Computed values

[r²SCAN] Na3Au5S4 [R-3m]: magnetization M = 0.00 μB/atom
[r2SCAN+rVV10] beta-manganese(II) sulfide [No. 216]: magnetization M = 0.00 μB/atom
[r²SCAN] Ag2ZnSiTe4 [I-42m]: magnetization M = 0.00 μB/atom
[rev-vdW-DF2] NbSTi [No. 129]: magnetization M = 0.00 μB/atom
[r2SCAN+rVV10] ordered In0.5Ga2.5S4 [No. 9]: magnetization M = 0.00 μB/atom
[r2SCAN+rVV10] AgAlSe2 (silver aluminium selenide) [No. 19]: magnetization M = 0.00 μB/atom
[r2SCAN+rVV10] AlDy2O6Sc [No. 14] (remark: 4f moments left out): magnetization M = 0.00 μB/atom
[r²SCAN] OsP4Pt [No. 4]: magnetization M = 0.00 μB/atom